According to WC, KNa2Ga3Te6 (C2/m) has a density of states within about 0.4 eV of the Fermi energy of 0.355 states/eV per atom.
At the r2SCAN level, neutral O at an interstitial site (O_i) in Cs2TaBr6 (Fm-3m) (calculated in a cell of 36 atoms) shows a maximum host-atom displacement of 0.854 Å.
According to r2SCAN, the ordered Sn0.25Ge0.75 (110) surface (Pmm2) (H-terminated 10.6 Å slab) has an excess energy per unit surface area vs. the bulk and free H2 molecules of 0.442 J/m².
At the HSE06 level, a Nb atom occupying a W lattice site (NbW) in a sheet of WMoSSe3 (substituted fraction x = 1/6) (remark: doubtful) shows a work function Φ of 5.75 eV.